crystal & symmetry & system & method & remark & result \\
\hline
HfZr2S5Te & P1, #1 & -2% (001) biaxial strain & optPBE-vdW & doubtful & electron effective mass m* 0.50 m₀ \\
Bi3SbSe2Te4 & Pm, #6 & +2% (010) biaxial strain & GFN1-xTB (tight binding) & - & mean atomic volume 29.5 Å^3/atom \\